DFT results

According to HSE06, SnNiPd [P4/nmm, #129] has a computed energy band gap of 0.0 eV. According to BEEF-vdW, Ga12W [Im-3, #204] (remark: doubtful: this method may have relaxed the cell to another structure than the given one) has a DOS within ~0.4 eV of EF of 0.243 states/eV per atom. According to MACE-MPA-0 (machine-learned potential), AlFe4VSi2 [R-3m, #166] (ordered, space group R-3m, 50% unlike pairs) has a GH of 128.1 GPa, a Hill-averaged Young's modulus of 330.2 GPa, a C11 of 437.6 GPa, a C12 of 182.4 GPa, a C13 of 162.5 GPa and a C33 of 457.2 GPa. According to MACE-MPA-0 (machine-learned potential), Al2Cd2O5 [R3m, #160] has a V/N of 12 Å³/atom. At the r2SCAN level, FeRhMnHf [P-42m, #111] (remark: doubtful) shows a V/N of 15 Å³/atom. At the PBEsol level, Cr2IrSbO8 [Cmmm, #65] shows a V/N of 10 Å³/atom. According to rVV10, C12H14N4O6Zn [P-1, #2] (under 2 GPa pressure) (remark: doubtful) has a hole effective mass mh* harmonically averaged over directions of 2.652 mₑ. At the SevenNet-l3i5 (machine-learned potential) level, Cr2La2C3 [C2/m, #12] shows a V/N of 15 Å³/atom. According to PET-OMat-S (machine-learned potential), GeTiS2Te2 [P-3m1, #164] (remark: doubtful: it includes the strain energy of another functional's geometry) has a formation energy per atom of -0.4 eV/atom. According to HSE12s, NpPt2 [Fd-3m] has a DOS within ~0.2 eV of EF of 0.236 states/eV per atom, a near-EF spin polarization of 21.78 % and a highest spin moment of any atom of 3.827 μ_B. At the PBEsol level, In11Ta5 [P4mm, #99] shows a formation energy per atom of 0.2 eV/atom. According to rVV10, C22H12O2 [P1] has a V/N of 10 Å³/atom.